Relaxed structures from a DFT study of a free-standing 1.9 nm thick (10-10) film of Pt2Al3 (P-3m1); 16 atomic layers, both faces Al-terminated

They can include metastable forms, forms that only their symmetry keeps from distorting, and reference structures, such as a clean host or a free molecule. Many lattices were held, and may come from another functional.

A film (16 Al and 10 Pt atoms), relaxed in PBEsol:
26
Lattice="4.2083 0 0 0 5.1893 0 0 0 33.2" pbc="T T F"
Al 2.104 0.401 7.535
Pt 0 0.77 8.66
Al 0 3.271 8.83
Pt 2.104 4.278 9.898
Al 2.104 1.785 9.997
Al 0 5.186 11.113
Al 2.104 3.351 12.346
Pt 2.104 0.842 12.368
Al 0 1.826 13.563
Pt 0 4.328 13.552
Al 2.104 5.173 14.787
Pt 0 0.855 15.992
Al 0 3.355 15.994
Al 2.104 1.834 17.206
Pt 2.104 4.335 17.208
Al 0 0.017 18.413
Pt 2.104 0.861 19.648
Al 2.104 3.364 19.637
Pt 0 4.348 20.832
Al 0 1.839 20.854
Al 2.104 0.003 22.087
Al 0 3.404 23.203
Pt 0 0.912 23.302
Al 2.104 1.919 24.37
Pt 2.104 4.419 24.54
Al 0 4.788 25.665

A film (16 Al and 10 Pt atoms), relaxed in r2SCAN:
26
Lattice="4.2083 0 0 0 5.1893 0 0 0 33.2" pbc="T T F"
Al 2.104 0.396 7.545
Pt 0 0.781 8.647
Al 0 3.278 8.833
Pt 2.104 4.273 9.901
Al 2.104 1.788 9.994
Al 0 5.184 11.11
Al 2.104 3.358 12.349
Pt 2.104 0.854 12.364
Al 0 1.828 13.566
Pt 0 4.322 13.552
Al 2.104 5.171 14.786
Pt 0 0.863 15.989
Al 0 3.359 15.995
Al 2.104 1.83 17.205
Pt 2.104 4.326 17.211
Al 0 0.018 18.414
Pt 2.104 0.867 19.648
Al 2.104 3.362 19.634
Pt 0 4.335 20.836
Al 0 1.831 20.851
Al 2.104 0.006 22.09
Al 0 3.401 23.206
Pt 0 0.916 23.299
Al 2.104 1.911 24.367
Pt 2.104 4.409 24.553
Al 0 4.793 25.655
